Computed values

Crystal & Space group & System & Functional & Result \\
\hline
N1 Ti1 & Fm$\bar{3}$m & C bound to the N vacancy, nearest neighbors of C: 6 Ti & DFT (r2SCAN) & nearest C–Ti separation 2.10 angstrom; C–vacancy distance (vacancy on the nearest ideal N site) 0.00 angstrom \\
Ti5Si3 & P63/mcm & C trapped at a vacancy of Ti, the lowest of the inequivalent Ti sites, C next to 5 Ti & DFT (r2SCAN) & nearest C–Ti separation 2.11 angstrom; C distance to the closest unrelaxed Ti site (occupied sites only) 2.14 angstrom; off-centre distance of C from the nearest Ti vacancy site 2.4 angstrom \\